Simulation summary

a-InGaZnO4 (low density, 4.75 g/cc), Zn atom (bonded to 4 O; 3.52 Å from the defect) at an O vacancy holding one H (charge +1; as H on metal; the missing O was bonded to 2 In, 1 Ga and 1 Zn; nearest metals Ga at 2.0 Å, In at 2.0 Å, In at 2.5 Å, Zn at 2.8 Å and Zn at 3.5 Å) by r2SCAN (remark: such values missed their lab check; a learned potential made the glass) => quadrupole coupling C_Q of ⁶⁷Zn -18.5 MHz, field-gradient asymmetry η 0.86